Simulation summary

compound  symmetry  functional  remark  formation energy [eV per atom]
CuMn2IO6  R3  r2SCAN meta-GGA  -  -1.08
TiNi3SiGe  P-6m2  r2SCAN meta-GGA  -  -0.22
C2SiTi6  P-6, no. 174  PET-MAD-S 1.6 (machine-learned potential)  -  -0.57
Cr3NiSi4  R3, no. 146  DFT (PBEsol)  -  -0.41
Ag4AlSc5  P4/mmm, no. 123  r2SCAN meta-GGA  -  -0.33
ordered Mg3Ga0.5Al0.5  P4/mmm, no. 123  DFT-LDA  doubtful: it includes the strain energy of another functional's geometry  -0.05
Pt2CuAl  Pmmm  DFT (PBEsol)  -  -0.69
PdPt2RuSi4  Pm, no. 6  DFT-LDA  -  -0.70
Co2RhTa  P4/mmm, no. 123  DFT-LDA  doubtful: it includes the strain energy of another functional's geometry  -0.39
C2CaFe2  I4/mmm, no. 139  HSE06 hybrid DFT  doubtful: it includes the strain energy of another functional's geometry  0.50
ordered Al2Sn0.5Si0.5Te  I-4, no. 82  HSE06 hybrid DFT  -  -0.19
Ba2NRuZn  P4/mmm, no. 123  r2SCAN meta-GGA  -  -0.33
Au5W  P-62m, no. 189  r2SCAN meta-GGA  doubtful: it includes the strain energy of another functional's geometry  0.33
S2ScTl  R-3m, no. 166  HSE06 hybrid DFT  -  -1.55
Cu6Pt  R-3, no. 148  optB88-vdW  doubtful: it includes the strain energy of another functional's geometry  -0.06
PtS8Sn2Ti  P2/m, no. 10  DFT-LDA  doubtful: it includes the strain energy of another functional's geometry  -0.76
ZnHg2SSe2  P3m1  r2SCAN meta-GGA  doubtful  -0.22
CuFeTa2  P4/mmm, no. 123  r²SCAN-L  -  0.01
Bi2CaO8Sn  Imm2, no. 44  r2SCAN meta-GGA  -  -1.52
Se6TaTe2Ti3  P-6m2, no. 187  r²SCAN+D3(BJ)  doubtful: it includes the strain energy of another functional's geometry  -0.96
Ag3H2S  Immm, no. 71  SevenNet-l3i5 (machine-learned potential)  doubtful: it relaxed to a cell whose proportions differ from the given one's by over 8%  0.30
CoHfNbSi2  C2/m, no. 12  optB86b-vdW  doubtful: it includes the strain energy of another functional's geometry  -0.77
MgTiF6  Fm-3m  SCAN  doubtful: it includes the strain energy of another functional's geometry  -3.75
As4BiGaIn4  R3m, no. 160  PET-OMAD-S (machine-learned potential)  -  -0.15